V2MoTe6 (space group C2/m), +0.75% uniaxial strain along [100] by r2SCAN+D3(BJ) → lattice parameter along the a axis 17.30 Å, b 3.549 Å, unit-cell parameter c 7.971 Å, crystallographic density D_x 7.074 g/cm³, average nearest-neighbor distance ⟨d_NN⟩ 2.623 Å, minimum distance from Te to its nearest neighbors 2.542 Å
Cr2Co3Ir3 (space group Fmmm), +1.5% uniaxial strain along [100] by SevenNet-l3i5 (machine-learned potential) → average volume per atom 12.4 Å3/atom
SrPdSi2 (space group Cmcm, no. 63) by hybrid DFT (HSE06) → average volume per atom 19.9 Å3/atom
AgCu2Ru5 (space group Cm) by DFT (r2SCAN) → average volume per atom 13.5 Å3/atom